Relaxed structures from a DFT study of the reaction Me* + H* → CH4 (ligand's removal by adsorbed hydrogen; following CH4 → Me* + H*) on bare Cu(111)

They can include metastable forms and reference structures, such as a clean host or a free molecule. Learned potentials proposed many of the starting structures, and made any amorphous part.

A slab (CCu64H4), relaxed in r2SCAN+rVV10 with the first 32 atoms held:
69
Lattice="10.07 0 0 -5.035 8.7209 0 0 0 20" pbc="T T F"
Cu 0 1.454 6
Cu 2.518 1.454 6
Cu 5.035 1.454 6
Cu 7.553 1.454 6
Cu -1.259 3.634 6
Cu 1.259 3.634 6
Cu 3.776 3.634 6
Cu 6.294 3.634 6
Cu -2.517 5.814 6
Cu 0 5.814 6
Cu 2.517 5.814 6
Cu 5.035 5.814 6
Cu -3.776 7.994 6
Cu -1.259 7.994 6
Cu 1.259 7.994 6
Cu 3.776 7.994 6
Cu 1.259 0.727 8.056
Cu 3.776 0.727 8.056
Cu 6.294 0.727 8.056
Cu 8.811 0.727 8.056
Cu 0 2.907 8.056
Cu 2.517 2.907 8.056
Cu 5.035 2.907 8.056
Cu 7.552 2.907 8.056
Cu -1.259 5.087 8.056
Cu 1.259 5.087 8.056
Cu 3.776 5.087 8.056
Cu 6.294 5.087 8.056
Cu -2.518 7.267 8.056
Cu 0 7.267 8.056
Cu 2.518 7.267 8.056
Cu 5.035 7.267 8.056
Cu 2.513 0 10.091
Cu 5.03 0.032 10.125
Cu 7.543 0.001 10.091
Cu 10.062 0.003 10.095
Cu -1.267 2.197 10.104
Cu 1.25 2.188 10.091
Cu 3.77 2.184 10.102
Cu 6.287 2.195 10.118
Cu -0.016 4.366 10.1
Cu 2.535 4.351 10.124
Cu 5.039 4.36 10.119
Cu 7.525 4.353 10.1
Cu -3.772 6.536 10.106
Cu -1.269 6.535 10.102
Cu 1.248 6.542 10.087
Cu 3.766 6.544 10.092
Cu 2.476 1.44 12.1
Cu 7.569 1.422 12.107
Cu -0.01 1.46 12.13
Cu 1.243 3.636 12.121
Cu 0.011 5.829 12.128
Cu 2.507 5.821 12.128
Cu 5.009 5.858 12.106
Cu -3.783 7.997 12.131
Cu -1.273 7.993 12.12
Cu 1.251 7.996 12.127
Cu 3.767 7.998 12.134
Cu 5.026 1.468 12.206
Cu -1.269 3.64 12.173
Cu 3.775 3.633 12.202
Cu -2.527 5.816 12.174
Cu 6.284 3.635 12.268
H -2.456 4.403 13.134
C 4.908 2.839 13.895
H 4.873 1.813 14.295
H 4.007 3.335 14.289
H 5.76 3.323 14.384

A slab (CCu64H4), relaxed in r2SCAN+rVV10 with the first 32 atoms held:
69
Lattice="10.07 0 0 -5.035 8.7209 0 0 0 20" pbc="T T F"
Cu 0 1.454 6
Cu 2.518 1.454 6
Cu 5.035 1.454 6
Cu 7.553 1.454 6
Cu -1.259 3.634 6
Cu 1.259 3.634 6
Cu 3.776 3.634 6
Cu 6.294 3.634 6
Cu -2.517 5.814 6
Cu 0 5.814 6
Cu 2.517 5.814 6
Cu 5.035 5.814 6
Cu -3.776 7.994 6
Cu -1.259 7.994 6
Cu 1.259 7.994 6
Cu 3.776 7.994 6
Cu 1.259 0.727 8.056
Cu 3.776 0.727 8.056
Cu 6.294 0.727 8.056
Cu 8.811 0.727 8.056
Cu 0 2.907 8.056
Cu 2.517 2.907 8.056
Cu 5.035 2.907 8.056
Cu 7.552 2.907 8.056
Cu -1.259 5.087 8.056
Cu 1.259 5.087 8.056
Cu 3.776 5.087 8.056
Cu 6.294 5.087 8.056
Cu -2.518 7.267 8.056
Cu 0 7.267 8.056
Cu 2.518 7.267 8.056
Cu 5.035 7.267 8.056
Cu 2.515 0.009 10.094
Cu 5.029 0.006 10.093
Cu 7.549 0.024 10.122
Cu 10.064 0.003 10.097
Cu 1.232 2.173 10.128
Cu 3.772 2.191 10.089
Cu 6.308 2.17 10.12
Cu 8.807 2.181 10.105
Cu -0.018 4.358 10.112
Cu 2.512 4.365 10.085
Cu 5.041 4.351 10.106
Cu 7.544 4.368 10.078
Cu -1.263 6.543 10.1
Cu 1.258 6.544 10.09
Cu 6.283 6.538 10.09
Cu 3.765 6.572 10.119
Cu 5.01 1.449 12.122
Cu 2.517 1.459 12.127
Cu 1.247 3.639 12.126
Cu 3.762 3.639 12.125
Cu -2.527 5.838 12.122
Cu -0.004 5.823 12.133
Cu 2.504 5.814 12.123
Cu 5.025 5.813 12.113
Cu -3.752 7.98 12.097
Cu -1.265 8.001 12.14
Cu 1.224 7.988 12.108
Cu -0.001 1.436 12.198
Cu 6.273 3.644 12.167
Cu -1.271 3.674 12.151
Cu 3.768 8.007 12.198
Cu 7.549 1.459 12.275
H 7.522 3.036 13.099
C 8.916 0.575 13.895
H -0.29 1.136 14.286
H 3.978 8.28 14.308
H 8.03 1.016 14.368

A slab (CCu64H4), relaxed in r2SCAN+rVV10 with the first 32 atoms held:
69
Lattice="10.07 0 0 -5.035 8.7209 0 0 0 20" pbc="T T F"
Cu 0 1.454 6
Cu 2.518 1.454 6
Cu 5.035 1.454 6
Cu 7.553 1.454 6
Cu -1.259 3.634 6
Cu 1.259 3.634 6
Cu 3.776 3.634 6
Cu 6.294 3.634 6
Cu -2.517 5.814 6
Cu 0 5.814 6
Cu 2.517 5.814 6
Cu 5.035 5.814 6
Cu -3.776 7.994 6
Cu -1.259 7.994 6
Cu 1.259 7.994 6
Cu 3.776 7.994 6
Cu 1.259 0.727 8.056
Cu 3.776 0.727 8.056
Cu 6.294 0.727 8.056
Cu 8.811 0.727 8.056
Cu 0 2.907 8.056
Cu 2.517 2.907 8.056
Cu 5.035 2.907 8.056
Cu 7.552 2.907 8.056
Cu -1.259 5.087 8.056
Cu 1.259 5.087 8.056
Cu 3.776 5.087 8.056
Cu 6.294 5.087 8.056
Cu -2.518 7.267 8.056
Cu 0 7.267 8.056
Cu 2.518 7.267 8.056
Cu 5.035 7.267 8.056
Cu 2.509 0.002 10.093
Cu 5.028 0.004 10.088
Cu 7.546 0.005 10.085
Cu 10.065 0.001 10.09
Cu -1.265 2.198 10.115
Cu 1.253 2.182 10.095
Cu 3.767 2.189 10.106
Cu 6.284 2.205 10.128
Cu -0.023 4.358 10.104
Cu 2.521 4.363 10.096
Cu 5.043 4.358 10.092
Cu 7.533 4.361 10.114
Cu -1.279 6.536 10.11
Cu 1.254 6.544 10.084
Cu 3.776 6.539 10.098
Cu 6.293 6.526 10.134
Cu 5.024 1.437 12.128
Cu 7.54 1.429 12.116
Cu -0.006 1.454 12.123
Cu 2.505 1.456 12.13
Cu 1.255 3.633 12.11
Cu 0.026 5.838 12.104
Cu 2.489 5.83 12.123
Cu -3.786 7.996 12.128
Cu -1.27 8.004 12.123
Cu 1.25 8.002 12.129
Cu 3.769 8.004 12.123
Cu -1.282 3.643 12.194
Cu 3.764 3.634 12.164
Cu -2.5 5.809 12.207
Cu 4.991 5.83 12.162
Cu 6.288 3.651 12.27
H 4.912 4.405 13.113
C -2.324 4.382 13.901
H -1.395 3.957 14.311
H -2.377 5.409 14.295
H 6.92 3.835 14.37

A slab (CCu64H4), relaxed in r2SCAN+rVV10 with the first 32 atoms held:
69
Lattice="10.07 0 0 -5.035 8.7209 0 0 0 20" pbc="T T F"
Cu 0 1.454 6
Cu 2.518 1.454 6
Cu 5.035 1.454 6
Cu 7.552 1.454 6
Cu -1.259 3.634 6
Cu 1.259 3.634 6
Cu 3.776 3.634 6
Cu 6.294 3.634 6
Cu -2.518 5.814 6
Cu 0 5.814 6
Cu 2.518 5.814 6
Cu 5.035 5.814 6
Cu -3.776 7.994 6
Cu -1.259 7.994 6
Cu 1.259 7.994 6
Cu 3.776 7.994 6
Cu 1.259 0.727 8.056
Cu 3.776 0.727 8.056
Cu 6.294 0.727 8.056
Cu 8.811 0.727 8.056
Cu 0 2.907 8.056
Cu 2.518 2.907 8.056
Cu 5.035 2.907 8.056
Cu 7.552 2.907 8.056
Cu -1.259 5.087 8.056
Cu 1.259 5.087 8.056
Cu 3.776 5.087 8.056
Cu 6.294 5.087 8.056
Cu -2.518 7.267 8.056
Cu 0 7.267 8.056
Cu 2.518 7.267 8.056
Cu 5.035 7.267 8.056
Cu 2.511 0.003 10.096
Cu 5.033 0.02 10.109
Cu 7.541 0.019 10.107
Cu 10.063 0.003 10.096
Cu 1.252 2.185 10.092
Cu 3.785 2.175 10.118
Cu 6.287 2.202 10.119
Cu 8.789 2.175 10.116
Cu -0.006 4.367 10.089
Cu 2.51 4.366 10.09
Cu 5.038 4.355 10.11
Cu 7.537 4.356 10.108
Cu -1.281 6.535 10.11
Cu 1.252 6.547 10.082
Cu 3.786 6.535 10.11
Cu 6.287 6.55 10.086
Cu -0.007 1.458 12.128
Cu 2.507 1.459 12.129
Cu -1.226 3.648 12.107
Cu 1.25 3.639 12.131
Cu 3.726 3.649 12.11
Cu -0.009 5.821 12.126
Cu 2.509 5.821 12.126
Cu -3.785 8.021 12.124
Cu -1.27 8.001 12.12
Cu 1.25 7.962 12.106
Cu 3.77 8 12.118
Cu 5.041 1.471 12.204
Cu 7.529 1.468 12.2
Cu -2.525 5.824 12.173
Cu 5.025 5.825 12.172
Cu 6.285 3.632 12.262
H 6.283 5.166 13.118
C 6.292 2.045 13.9
H 5.415 1.511 14.297
H 7.167 1.506 14.294
H 6.296 3.028 14.383

A slab (CCu64H4), relaxed in r2SCAN+rVV10 with the first 32 atoms held:
69
Lattice="10.07 0 0 -5.035 8.7209 0 0 0 22.5" pbc="T T F"
Cu 0 1.454 6
Cu 2.518 1.454 6
Cu 5.035 1.454 6
Cu 7.552 1.454 6
Cu -1.259 3.634 6
Cu 1.259 3.634 6
Cu 3.776 3.634 6
Cu 6.294 3.634 6
Cu -2.518 5.814 6
Cu 0 5.814 6
Cu 2.518 5.814 6
Cu 5.035 5.814 6
Cu -3.776 7.994 6
Cu -1.259 7.994 6
Cu 1.259 7.994 6
Cu 3.776 7.994 6
Cu 1.259 0.727 8.056
Cu 3.776 0.727 8.056
Cu 6.294 0.727 8.056
Cu 8.811 0.727 8.056
Cu 0 2.907 8.056
Cu 2.518 2.907 8.056
Cu 5.035 2.907 8.056
Cu 7.552 2.907 8.056
Cu -1.259 5.087 8.056
Cu 1.259 5.087 8.056
Cu 3.776 5.087 8.056
Cu 6.294 5.087 8.056
Cu -2.518 7.267 8.056
Cu 0 7.267 8.056
Cu 2.518 7.267 8.056
Cu 5.035 7.267 8.056
Cu 2.511 0.003 10.096
Cu 5.033 0.02 10.109
Cu 7.541 0.02 10.107
Cu 10.063 0.003 10.096
Cu 1.252 2.185 10.092
Cu 3.785 2.175 10.118
Cu 6.287 2.202 10.119
Cu 8.789 2.175 10.116
Cu -0.006 4.367 10.088
Cu 2.51 4.366 10.09
Cu 5.038 4.355 10.11
Cu 7.537 4.356 10.108
Cu -1.281 6.535 10.109
Cu 1.252 6.547 10.082
Cu 3.786 6.535 10.109
Cu 6.287 6.55 10.086
Cu -0.007 1.458 12.128
Cu 2.507 1.459 12.129
Cu -1.227 3.648 12.107
Cu 1.25 3.639 12.131
Cu 3.726 3.649 12.11
Cu -0.009 5.821 12.125
Cu 2.509 5.821 12.126
Cu -3.785 8.021 12.124
Cu -1.27 8.001 12.12
Cu 1.25 7.962 12.106
Cu 3.77 8 12.118
Cu 5.041 1.471 12.204
Cu 7.529 1.468 12.2
Cu -2.525 5.824 12.173
Cu 5.024 5.825 12.172
Cu 6.284 3.632 12.261
H 6.282 5.166 13.117
C 6.293 2.045 13.899
H 5.416 1.511 14.298
H 7.168 1.506 14.294
H 6.297 3.029 14.382
